Simulation summary

Compound  System  Functional  Remark  C_Q(¹⁷O) [MHz]
non-crystalline In-Zn oxide of metal composition In:Zn = 1:1  O atom (bonded to 1 In and 3 Zn at 1.88 to 2.34 Å), melt-quench model no. 2, without defects  HSE06 on r2SCAN geometries  such values missed their lab check; a learned potential made the glass  -1.63
amorphous In-Ga-Zn-O (In:Ga:Zn = 2:1:1)  O atom (bonded to 3 In and 1 Zn; 3.10 Å from the defect) at an O vacancy holding one H (charge +1; as H on metal; the missing O was bonded to 2 In, 1 Ga and 1 Zn; nearest metals In at 2.1 Å, Zn at 2.2 Å, In at 2.2 Å, Ga at 2.5 Å and Zn at 3.0 Å)  HSE06 on r2SCAN geometries  such values missed their lab check; a learned potential made the glass; the sign means little, as η is near 1  2.10